Calculations on zirconium diselenide (ZrSe$_2$) [P4$_2$/nmc, tetragonal] with LAK (remark: doubtful: it includes the strain energy of another functional's geometry) yield a relative energy vs. the P21/c polymorph of 174.8 meV atom⁻¹.
With DFT (PBE), we obtain for MoSi2-type AlCr$_2$ (uniaxially strained by -1% along [110]) a volume per atom of 12.5 A^3/atom.